Calculated properties

- gadolinium molybdenum oxide Gd4Mo4O11 (space group No. 55): derived from displacements and Berry phases for the dielectric response (r2SCAN) mean frequency of the polar vibrations 166 cm⁻¹
- K2Fe2O7B2 (space group No. 150): derived from displacements and Berry phases for the dielectric response (r2SCAN+U) mean frequency of the polar vibrations 82 cm⁻¹